## CMo (space group #187), Rh diffusion by exchange with a vacancy, on Mo's site, paired with a vacancy of Mo
DFT-r2SCAN results
remark: not checked against measurements; activation energies built on it missed their lab check
in-plane migration barrier, (001) plane: 3.31 eV
Em (3D), upper bound: 3.47 eV
energy of the highest solute–vacancy exchange transition state above the lowest-energy solute–vacancy pair: 3.31 eV

## Cu (space group #225), randomly placed Ru atoms on Cu sites, 5.8 per 100 lattice sites
r2SCAN on PBEsol geometries results
approx. Cu share of PDOS(EF): 70 %
approx. Ru share of PDOS(EF): 30 %

## Co (space group P63/mmc), step along [-12-10] (that of faces tilted towards (0001)) on the (10-11) surface, unreconstructed, terrace ending in a close pair of planes, one layer high, from the vicinal (20-23) surface with terraces 10.0 Å wide, second lowest-energy edge termination in PBEsol, whose least coordinated atom is Co with 7 neighbours
DFT-PBEsol results
remark: such dipoles came out smaller than the few measured ones
step dipole moment per repeat unit (positive when it reduces the work function): 0.121 D

## B3-type ZnO with cation-site occupancies of 25% Na and 25% In, stress-free, one quasi-random Zn24Na12In12O48 cell
r2SCAN+rVV10 results
volume per cation: 26.83 Å^3

## gas-phase reaction CoCp2 + C6H5OH → Co(OC6H5)Cp + CpH, second reactant: a molecular model of a phenolic hydroxyl; surface modeled: an oxidised carbon mask, or a resist
PW6B95-D3(BJ)//ωB97X-D3(BJ) results
remark: not checked against measurements; a ground state's spin is unsure
ΔrH(298 K): 81.8 kJ mol⁻¹

## In-Ga-O in the amorphous phase (In:Ga at. ratio 1:2), O atom (neighbours Ga at 1.85 Å (which has 4 O), Ga at 1.90 Å (5 O), In at 2.11 Å (5 O); 2.6 Å from the defect) at an O vacancy (charge +2; the missing O was bonded to 3 Ga; nearest metals Ga at 1.8 Å, Ga at 2.1 Å, Ga at 2.8 Å, In at 3.1 Å and Ga at 3.5 Å)
LAK with a full core hole on r2SCAN geometries results
remark: such values missed their lab check; a learned potential made the glass
O K-edge XAS onset shift vs. the same atom in the defect-free structure: 0.28 eV
O K-edge absorption centroid shift relative to the same atom without the defect: 0.30 eV

## aqueous cleavage of the Si-O bond of Si(OH)3-OGe(OH)3 (a cluster model of SiGe's oxide) by HF with H3PO4, 3 further explicit waters, etchant at 1 mol/L, its parts already together, an alternative to the lowest path found, associative path
ωB97M-V/SMD//B3LYP-D4 results
remark: this method missed its lab check
largest free energy barrier at 25 °C measured from the reactants or any preceding minimum: 65.4 kJ mol⁻¹

## Si0.5Ge0.5(100)-(2×1) slab whose dimer atoms each carry one H, surface Si atom (bonded to H, Si and Ge, and to Cl of the adsorbate; 0.1 Å below the adsorbate-free surface's top heavy atom) beside reacted InCl3 (inserted into a surface Ge-Si bond), coverage 0.82 per nm²
r2SCAN+rVV10 results
remark: one random arrangement of the alloy; other products may be lower
r(Si-H): 1.49 Å
length of the Si–Si bond: 2.35 Å
r(Si-Ge): 2.39 Å
r(Si_surf–Cl_ads): 2.12 Å

## H interstitial at the SiO2/Si0.75Ge0.25(110) interface (Si0.75Ge0.25 strained to Si), 4.3 Å into the amorphous SiO2 from interface 1, bonded to 1 Si at charge +1, bonded to 1 Si at charge -1
TASK results
remark: one site in one model; shallow levels aren't counted; its rebonding leaves an atom further out short of a bond
stable charge state at the VBM of Si0.75Ge0.25: 1 e
stable charge state at the CBM of Si0.75Ge0.25: -1 e

## hydroxylated α-Al2O3(0001) (15.3 bridging OH/nm²), band of the umbrella of CH3 bonded to C (2 modes per cell) at the reacting site after the step Ru(dmbd)(CO)3 → Ru(dmbd)(CO)2* + CO (dmbd = 2,3-dimethylbutadiene), 1.4 nm² cell
DFT-PBEsol results
remark: such values missed their lab check in r2SCAN+rVV10; the product may have lower forms
intensity-weighted average harmonic wavenumber: 1343 cm-1

## amorphous In2O3, In atom (neighbours O at 2.16, 2.19, 2.21, 2.24 and 2.36 Å; H at 1.94 Å; nearest metal In at 2.96 Å; 1.94 Å from the defect) at interstitial H (charge -1; as H on metal; nearest metals In at 1.9 Å, In at 2.1 Å, In at 2.9 Å, In at 3.3 Å and In at 3.4 Å)
DFT-r2SCAN results
remark: not checked against measurements; a learned potential made the glass; usually not the lowest form at this charge; without the cell's charged background, about 0.2 eV higher per unit of positive charge; with the core hole its sign may differ
ΔEB(In 1s, initial state) with respect to the pristine-film In average: 0.21 eV
In 1s BE shift (initial state only, same atom, defective minus pristine): -0.16 eV

## clean (10-10)-oriented AlN surface, Cl atom (bonded to 2 Al of the surface) of reacted Si2Cl6 (split into Cl4Si2 (on Al and N) and 2 × Cl (on Al)), coverage 1.08 per nm²
r2SCAN ΔSCF on r2SCAN+rVV10 geometries results
remark: its lab check passed, but had no case like this; other products may be lower
Cl 2p3/2 binding energy (referenced to the vacuum level of the adsorbate-free surface, calibrated to one measured line): 204.45 eV

## (CH3)2NNH2* → CH3N(CH2)NH2* + H* on Rh(111) precovered with 9.9 CO/nm², 1.01 nm² cell
optB88-vdW//rev-vdW-DF2 results
remark: the same calculation in rev-vdW-DF2 missed its lab check on clean surfaces' barriers; the layer rearranges into a higher form than its reference, and a lower one may exist
activation energy (Ea) relative to the adsorbed reactant state: 0.82 eV
transition-state energy relative to that on the clean surface, both referenced to the gas phase: 0.08 eV

## one Ni interstitial in hydrogenated amorphous silicon carbide, a-SiC:H, at 42% H, mean over cells' lowest sites
PBEsol on r2SCAN geometries results
remark: not checked against measurements; the glass is a bond-switching model
transition level ε(0/1−) measured from the VBM: 2.06 eV

## reaction Al(dmap)(CH3)* → Al(dmap)* + CH3* on Al-terminated NiAl(100), dmap: 1-dimethylamino-2-propoxide
r2SCAN+rVV10//rev-vdW-DF2 results
remark: this method puts whole depositions too far uphill
surface reaction energy ΔE, each adsorbate in its own cell: -0.49 eV

## bare Ge(111), with adatoms and rest atoms (2×2), recoil ejection of Ge from the surface, kick along the outward normal to the Ge atom, which has 4 Ge-Ge bonds to the surface and is outermost, 1.66 nm² cell at 0 K
DFT-r2SCAN results
remark: this method missed its lab check on differences between elements' cohesive energies
energy required to fully detach neutral Ge without re-optimisation of any atomic positions: 4.91 eV

## NSc (space group #225), in tension along [111], other stresses relaxed
DFT-PBEsol results
remark: the same calculation in r2SCAN missed its lab check; in r2SCAN an instability sets in before the peak
ideal strength in tension (first peak of the true stress vs. strain curve): 89.0 GPa

## aqueous cleavage of the Ge-O bond of Ge(OH)3-OSiH3 (a cluster model of SiGe's oxide) by oxalic acid, 3 further explicit waters, etchant at 1 mol/L, associative path
ωB97M-V/C-PCM//B3LYP-D4 results
remark: this method missed its lab check
G(INT3, adduct) − G(separated reactants) at 25 °C: -0.7 kJ mol⁻¹
Gibbs free energy change from the separated reactants to the fourth intermediate (an adduct) at 25 °C: 7.1 kJ mol⁻¹
G_rel (TS5, H transfer, 25 °C, zero at separated reactants): 34.2 kJ mol⁻¹
free energy of intermediate 5 (adduct) at 25 °C with respect to the separated reactants: 26.9 kJ mol⁻¹
Gibbs free energy change ΔG from the free reactants to the 6th intermediate (adduct) at 25 °C: 42.9 kJ mol⁻¹
ΔG(TS7) vs. separated reactants, Ge–O bond breaking, T = 25 °C: 41.5 kJ mol⁻¹

## amorphous indium gallium zinc oxide with an atomic ratio of In:Ga:Zn = 3:2:1, O atom (bonded to 2 In, 1 Ga and 1 Zn at 1.85 to 2.26 Å), defect-free, quenched sample 4
LAK on r2SCAN geometries results
remark: such values missed their lab check; a learned potential made the glass
electric quadrupole coupling constant C_Q of the O-17 nucleus: -2.70 MHz

## rutile TiO2 (space group P42/mnm), Na on Ti's site
DD-RSH-CAM results
transition level ε(1+/1−) measured from the VBM: 1.07 eV
transition level ε(1+/1−) measured down from the CBM: 3.04 eV
transition level ε(1−/3−) measured from the VBM: 1.15 eV
transition level ε(1−/3−) measured down from the CBM: 2.96 eV

## Cu substituted for Si at the Ta-terminated WC-type TaN(0001) // Pnma NiSi(010) coincidence interface, one solute atom per 1.42 nm², matched at 5:19 surface cells, rotated by 7.4°, TaN strained by 3.5% and -3%
RPBE results
remark: not checked against measurements; an idealized interface, with no sites tried inside the TaN
lowest segregation energy, referenced to a substitutional site in bulk NiSi (negative values favour segregation): -0.83 eV

## α-GaN, Ca-S pair (Ca_Ga–S_N), net spin 1 μB at charge +1 and 0 μB at charge 0
DD-r2SCAN results
remark: the carrier changes its orbital on the way; such barriers missed their lab check, and real ones can be far lower
classical electron trapping barrier from configuration-coordinate potential energy curves, defect charge +1 before capture: 2.16 eV
ΔEb for h⁺ capture (Marcus), initial charge state 0: 0.00 eV

## bare β-Ga2O3(010), F atom (in F4Mo; bonded to Mo, and to Ga of the surface; F-Mo 2.15 Å, F-surface Ga 1.87 Å) of reacted MoF6 (split into F4Mo (on Ga and O) and 2 × F (on Ga)), coverage 0.73 per nm²
PBEsol ΔSCF on r2SCAN+rVV10 geometries results
remark: its lab check passed, but had no case like this; the surface is metastable, as it has a lower form; other products may be lower
F 1s binding energy (referenced to the vacuum level of the adsorbate-free surface, calibrated to one measured line): 691.28 eV

## diamond(111), with one H on each top C atom, after adsorbing 2.3 O per nm², reaction 1/2 O2(g) → O(surface), 0.88 nm² cell
RPBE//r2SCAN+rVV10 results
remark: r2SCAN+rVV10 missed its lab check on metals
average reaction energy from zero to this coverage: -1.25 eV
interval-averaged reaction energy (coverage from 1.1/nm² to the current coverage): -1.29 eV

## IrO2 (space group #136), P trapped at a vacancy of Ir
RPBE on rescaled r2SCAN geometries results
remark: not checked against measurements
log10 of the vacancy concentration per host atom required to trap 50% of the P at 100 °C: -77.3
log10 of the vacancy concentration per host atom required to trap 50% of the P at 400 °C: -43.0
log10 of the vacancy concentration per host atom required to trap 50% of the P at 800 °C: -27.2

## InAlP2 (P-4m2) with S on 6.25% of the P sites (1.4×10²¹ cm⁻³), ordered alloy, periodic array of neutral dopants, at the undoped r2SCAN lattice, no spin-orbit coupling
TASK on r2SCAN geometries results
remark: not checked against measurements
dopant scattering strength for electrons 0.14 eV from the band edge at scattering vector 1.11 Å⁻¹, as rms matrix element times cell volume: 65 eV Å³

## Ga-Zn-O in the amorphous phase (Ga:Zn at. ratio 5:1), O atom (bonded to 3 Ga; 3.50 Å from the defect) at interstitial H (charge +1; as a hydroxyl; nearest metals Ga at 2.4 Å, Zn at 2.6 Å, Ga at 2.6 Å, Zn at 3.1 Å and Ga at 3.1 Å)
LAK on r2SCAN geometries results
remark: such values missed their lab check; a learned potential made the glass; includes a lasting rearrangement of the glass
electric quadrupole coupling constant C_Q of the O-17 nucleus: 5.39 MHz

## gas-phase reaction of Ru(cod)(CO)2 with SiH2Cl2 to give RuH(SiHCl2)(cod)(CO)2, cod: 1,5-cyclooctadiene
transition-state theory with Eckart tunneling on ωB97M-V//ωB97X-D3(BJ) results
remark: this method missed its lab check on rates; overstated, as the saddle lies below the reactants; may be far slower at low pressure
base-10 logarithm of the limiting high-pressure rate constant k∞ in cm³ molecule⁻¹ s⁻¹ at 100 °C: -13.5
base-10 logarithm of the limiting high-pressure rate constant k∞ in cm³ molecule⁻¹ s⁻¹ at 200 °C: -13.9
base-10 logarithm of the limiting high-pressure rate constant k∞ in cm³ molecule⁻¹ s⁻¹ at 300 °C: -14.2
base-10 logarithm of the limiting high-pressure rate constant k∞ in cm³ molecule⁻¹ s⁻¹ at 400 °C: -14.3

## Si2V (space group #180), N in an interstitial position (N_i), under 1 bar each of NH3 and H2, if no compound forms
DFT-r2SCAN results
remark: not checked against measurements
log₁₀ solubility of N (N/host atomic ratio) at 100 °C: -31.9
log₁₀ solubility of N (N/host atomic ratio) at 400 °C: -17.3
log₁₀ solubility of N (N/host atomic ratio) at 800 °C: -10.3

## CH3N(CH)CH2CH(CH3)O* + O* → CH3N(C)CH2CH(CH3)O* + OH* step on the (111) surface of Ni
harmonic transition-state theory on r2SCAN+rVV10//rev-vdW-DF2 results
remark: the same calculation in rev-vdW-DF2 missed its lab check on barriers; only an estimate, as no saddle converged
log10 k_fwd (s⁻¹ per site, unit coverages) at 200 °C: 7.2
log10 k_fwd (s⁻¹ per site, unit coverages) at 300 °C: 8.4
log10 k_fwd (s⁻¹ per site, unit coverages) at 400 °C: 9.2
log10 kb (s⁻¹ per site, unit coverages) at 300 °C: 2.3

## rock salt GaN with Li on 8.33% of the cation sites and Ta on 8.33% of the cation sites, stress-free, one quasi-random Ga40Li4Ta4N48 cell
DFT-PBEsol results
remark: not checked against measurements
a lattice parameter: 4.249 Å

## amorphous indium gallium zinc oxide with an atomic ratio of In:Ga:Zn = 1:4:1, O atom (neighbours Ga at 1.86 Å (which has 4 O), Ga at 1.87 Å (4 O), Zn at 2.32 Å (5 O), In at 2.42 Å (4 O); 3.23 Å from the defect) at an O vacancy (charge 0; the missing O was bonded to 1 In and 1 Ga; nearest metals Ga at 1.6 Å, In at 1.7 Å, Ga at 2.8 Å, Zn at 3.0 Å and Ga at 3.7 Å), 1 eV broadening, energy scale calibrated to ZnO's measured peak
LAK with a full core hole on r2SCAN geometries results
remark: such values missed their lab check; a learned potential made the glass
O K-edge onset energy (σ = 0.25 Mb): 532.36 eV
intensity-weighted mean energy of the O K-edge absorption (528–548 eV): 538.32 eV
position of the 1st of 3 absorption peaks at the O K edge: 534.8 eV
absorption peak position E_peak at the O K edge (peak 2 of 3): 536.5 eV
E_peak (O K-edge absorption, peak 3 of 3): 541.7 eV